{"compound": "BaCu", "space_group": "P63/mmc, No. 194", "method": "r2SCAN meta-GGA", "resistivity temperature coefficient α at 300 K [% per K]": 0.34, "electrical resistivity at 77 K [μΩ-cm]": 6.8, "resistivity of a 8 nm nanowire along the most favorable of the three axes at 300 K [μΩ-cm]": 50, "current-weighted average electron MFP ⟨ℓ⟩ at 300 K [nm]": 11, "Drude scattering time τ at 300 K [fs]": 21, "electronic thermal conductivity from the Wiedemann–Franz law at 300 K [W m⁻¹ K⁻¹]": 23}
{"compound": "CaIr2Ge2", "space_group": "I4/mmm, No. 139", "method": "PBEsol with spin–orbit coupling", "resistivity temperature coefficient α at 300 K [% per K]": 0.36, "electrical resistivity at 77 K [μΩ-cm]": 2.9, "resistivity of a 8 nm nanowire along the most favorable of the three axes at 300 K [μΩ-cm]": 27, "current-weighted average electron MFP ⟨ℓ⟩ at 300 K [nm]": 11, "Drude scattering time τ at 300 K [fs]": 17, "electronic thermal conductivity from the Wiedemann–Franz law at 300 K [W m⁻¹ K⁻¹]": 42}